Calculated properties

Task: estimate the r2SCAN+rVV10 result for the band of the Si-O stretch of OH bonded to Si (mixed with the motion of the slab's own bonds; bend of OH bonded to Si; the higher in wavenumber of 2 such; 2 modes per cell) at the reacting site after the step O-HfBr3* + H2O → O-HfBr2(OH)* + HBr (earlier: HfBr4 binds at O-H and loses Br as HBr) on α-cristobalite SiO₂(101) surface with 4.9 single silanol groups per nm² (in-plane cell area of 1.6 nm²) (remark: such values missed their lab check in r2SCAN+rVV10; the product may have lower forms).
Answer: lowest harmonic frequency in the band 949 cm-1 and harmonic wavenumber of the highest mode in the band 954 cm-1